Computed values

(111)-oriented TiN with O on every N site of the next growth layer and H attached to one of every three such O atoms, surface Ti atom (bonded to 2 O and 3 N, and to O of the adsorbate; 1.2 Å below the adsorbate-free surface's top heavy atom; one of 2 alike) beside reacted O3 (split into O (on Ti) and O2 (on Ti)), adsorbed at a surface density of 1.08 × 10¹⁴ per cm² by r2SCAN ΔSCF on r2SCAN+rVV10 geometries (remark: its lab check passed, but had no case like this; an idealized termination; its calibration, in a metal, may not carry over; other products may be lower) → Ti 2p3/2 binding energy (referenced to the Fermi level, calibrated to one measured line) 455.11 eV
clean C54-TiSi2(001) slab, surface Ti atom (bonded to H and 8 Si; level with the adsorbate-free surface's top heavy atom) beside adsorbed atomic H, adsorbed at a surface density of 0.64 × 10¹⁴ per cm² by r2SCAN ΔSCF on r2SCAN+rVV10 geometries (remark: its lab check passed, but had no case like this; the thin slab distorts; the surface is metastable, as it has a lower form; its calibration, in a metal, may not carry over) → Ti 2p3/2 binding energy (referenced to the Fermi level, calibrated to one measured line) 453.86 eV